{"formula": "gaseous MnI(CO)", "case": "name: carbonyliodomanganese", "xc": "CCSD(T)//ωB97X-D3(BJ)", "remark": "not checked against measurements; spin-contaminated; not a one-electron transition, so may not be a spectrum's first strong band; probably a little low, as the bonds to iodine come out too short", "electron affinity (vertical) [eV]": 1.16}
{"formula": "gaseous Mo(CO)5", "case": "name: pentacarbonylmolybdenum", "xc": "B2GP-PLYP-D3(BJ)//ωB97X-D3(BJ)", "remark": "not checked against measurements", "electron affinity (vertical) [eV]": 1.72, "electron affinity (adiabatic) [eV]": 1.96, "anion vertical detachment energy [eV]": 2.12}
{"formula": "gaseous SnOI2", "case": "name: diiodooxotin", "xc": "r2SCAN-D4//ωB97X-D3(BJ)", "remark": "not checked against measurements; probably a little low, as the bonds to iodine come out too short", "electron affinity (vertical) [eV]": 1.78, "anion vertical detachment energy [eV]": 3.65}
{"formula": "gaseous TiBr2", "case": "name: titanium dibromide", "xc": "B2GP-PLYP-D3(BJ)//ωB97X-D3(BJ)", "remark": "not checked against measurements; spin-contaminated", "electron affinity (vertical) [eV]": 1.20}
{"formula": "gaseous RuCl2(NH2)", "case": "name: amidodichlororuthenium", "xc": "B2GP-PLYP-D3(BJ)//ωB97X-D3(BJ)", "remark": "not checked against measurements", "electron affinity (vertical) [eV]": 1.66, "electron affinity (adiabatic) [eV]": 2.44, "anion vertical detachment energy [eV]": 2.85}
{"formula": "gaseous CoI(CO)2", "case": "name: dicarbonyliodocobalt", "xc": "CCSD(T)//ωB97X-D3(BJ)", "remark": "not checked against measurements; probably a little low, as the bonds to iodine come out too short", "electron affinity (vertical) [eV]": 1.56, "anion vertical detachment energy [eV]": 2.25}
{"formula": "gaseous SnClI3", "case": "name: chlorotriiodotin", "xc": "PBE0-D3(BJ)//ωB97X-D3(BJ)", "remark": "not checked against measurements; probably a little low, as the bonds to iodine come out too short", "electron affinity (vertical) [eV]": 1.79, "anion vertical detachment energy [eV]": 3.17}
{"formula": "gaseous CF2ClI", "case": "name: chlorodifluoroiodomethane", "xc": "PBE0-D3(BJ)//ωB97X-D3(BJ)", "remark": "not checked against measurements", "electron affinity (vertical) [eV]": 0.29, "electron affinity (adiabatic) [eV]": 1.50, "anion vertical detachment energy [eV]": 2.80}
{"formula": "gaseous GaClI", "case": "name: chloroiodogallium", "xc": "PBE0-D3(BJ)//ωB97X-D3(BJ)", "remark": "not checked against measurements; probably a little low, as the bonds to iodine come out too short", "electron affinity (vertical) [eV]": 2.35, "anion vertical detachment energy [eV]": 3.42}
{"formula": "gaseous FeCp(CO)2", "case": "name: dicarbonyl(cyclopentadienyl)iron", "xc": "ωB97M-V//ωB97X-D3(BJ)", "remark": "not checked against measurements; the double hybrid and the other functionals disagree", "electron affinity (vertical) [eV]": 0.64, "electron affinity (adiabatic) [eV]": 1.02, "anion vertical detachment energy [eV]": 1.27}
{"formula": "gaseous NEt", "case": "name: ethylnitrene", "xc": "CCSD(T)//ωB97X-D3(BJ)", "remark": "not checked against measurements; spin-contaminated", "electron affinity (vertical) [eV]": 0.01, "anion vertical detachment energy [eV]": 0.21}
{"formula": "gaseous ZrHF", "case": "name: fluorohydridozirconium", "xc": "CCSD(T)//ωB97X-D3(BJ)", "remark": "not checked against measurements; spin-contaminated", "electron affinity (vertical) [eV]": 0.94, "electron affinity (adiabatic) [eV]": 0.99, "anion vertical detachment energy [eV]": 1.00}
{"formula": "gaseous HfCl3I", "case": "name: trichloroiodohafnium", "xc": "CCSD(T)//ωB97X-D3(BJ)", "remark": "not checked against measurements; probably a little low, as the bonds to iodine come out too short", "electron affinity (vertical) [eV]": 0.69, "anion vertical detachment energy [eV]": 2.12}
{"formula": "gaseous LaI2(OH)", "case": "name: hydroxodiiodolanthanum", "xc": "ωB97M-V//ωB97X-D3(BJ)", "remark": "not checked against measurements; probably a little low, as the bonds to iodine come out too short", "electron affinity (vertical) [eV]": 1.05, "anion vertical detachment energy [eV]": 1.23}
{"formula": "gaseous SiH3SiH", "case": "name: silylsilylene", "xc": "PBE0-D3(BJ)//ωB97X-D3(BJ)", "remark": "not checked against measurements", "electron affinity (vertical) [eV]": 1.62, "electron affinity (adiabatic) [eV]": 1.76, "anion vertical detachment energy [eV]": 1.83}
{"formula": "gaseous AsN", "case": "name: arsenic mononitride", "xc": "ωB97M-V//ωB97X-D3(BJ)", "remark": "not checked against measurements", "electron affinity (vertical) [eV]": 0.30, "electron affinity (adiabatic) [eV]": 0.43, "anion vertical detachment energy [eV]": 0.55}
{"formula": "gaseous CrOBr2", "case": "name: dibromooxochromium", "xc": "ωB97M-V//ωB97X-D3(BJ)", "remark": "not checked against measurements", "electron affinity (vertical) [eV]": 2.75, "electron affinity (adiabatic) [eV]": 3.19}
{"formula": "gaseous Ru(EtCp)Me", "case": "name: (ethylcyclopentadienyl)(methyl)ruthenium", "xc": "B2GP-PLYP-D3(BJ)//ωB97X-D3(BJ)", "remark": "not checked against measurements; an electronic state is unsure", "electron affinity (vertical) [eV]": 0.15}
{"formula": "gaseous Ir(PF3)", "case": "name: (trifluorophosphine)iridium", "xc": "CCSD(T)//ωB97X-D3(BJ)", "remark": "not checked against measurements; includes a large, rough spin-orbit shift", "electron affinity (vertical) [eV]": 1.27}
{"formula": "gaseous PtI2", "case": "name: platinum diiodide", "xc": "CCSD(T)//ωB97X-D3(BJ)", "remark": "not checked against measurements; probably a little low, as the bonds to iodine come out too short", "electron affinity (vertical) [eV]": 3.46, "anion vertical detachment energy [eV]": 3.66}
{"formula": "gaseous InCl2I", "case": "name: dichloroiodoindium", "xc": "r2SCAN-D4//ωB97X-D3(BJ)", "remark": "not checked against measurements; probably a little low, as the bonds to iodine come out too short", "electron affinity (vertical) [eV]": 1.22, "anion vertical detachment energy [eV]": 3.32}
{"formula": "gaseous AlH", "case": "name: aluminium monohydride", "xc": "ωB97M-V//ωB97X-D3(BJ)", "remark": "not checked against measurements", "electron affinity (vertical) [eV]": 0.03}
{"formula": "gaseous SiOF2", "case": "name: difluorooxosilicon", "xc": "ωB97M-V//ωB97X-D3(BJ)", "remark": "not checked against measurements", "electron affinity (vertical) [eV]": 0.47, "electron affinity (adiabatic) [eV]": 1.49, "anion vertical detachment energy [eV]": 2.73}
{"formula": "gaseous AsO2I", "case": "name: iododioxoarsenic", "xc": "r2SCAN-D4//ωB97X-D3(BJ)", "remark": "not checked against measurements; probably a little low, as the bonds to iodine come out too short", "electron affinity (vertical) [eV]": 1.70, "anion vertical detachment energy [eV]": 3.80}